DFT results

transition-state theory on optB88-vdW//r2SCAN+rVV10 predicts that 1,2-ethanedithiol adsorbed on bare W(110) surface (1.13 nm² cell) (remark: not checked against measurements) has an activation energy for molecular desorption from the Arrhenius equation at 250 °C of 2.45 eV, a log10 of the first-order rate constant for molecular desorption in s⁻¹ at 150 °C of -9.8, a log10 of the first-order rate constant for molecular desorption in s⁻¹ at 250 °C of -4.2, a log10 of the first-order rate constant for molecular desorption in s⁻¹ at 350 °C of -0.4 and a log10 of the first-order rate constant for molecular desorption in s⁻¹ at 450 °C of 2.3.
r2SCAN-D4//ωB97X-D3(BJ) predicts that the gas-phase reaction Ta((CH$_{3}$)$_{3}$CN)(N(CH$_{3}$)$_{2}$)3 + NH$_{3}$ → Ta((CH$_{3}$)$_{3}$CNH)(N(CH$_{3}$)$_{2}$)3(NH$_{2}$) (remark: not checked against measurements) has an enthalpy change from reactants to products at 298 K of -47.9 kJ/mol.
HSE06 on r2SCAN geometries predicts that a Ga atom (bonded to 4 O; 3.51 Å from the defect) at interstitial H (charge -1; as H on metal; nearest metals Zn at 1.7 Å, Zn at 1.9 Å, In at 2.2 Å, Zn at 2.7 Å and Ga at 3.5 Å) in amorphous indium gallium zinc oxide with an atomic ratio of In:Ga:Zn = 1:1:2 (remark: such values missed their lab check; a learned potential made the glass; usually not the lowest form at this charge) has a ⁷¹Ga quadrupole coupling C_Q (eQV_zz/h) of 17.1 MHz.
ωB97M-V//ωB97X-D3(BJ) gives gaseous ZnCl2(NCMe) (name: (acetonitrile)dichlorozinc) an energy of the optimised cation relative to the vertically ionised molecule of -0.85 eV.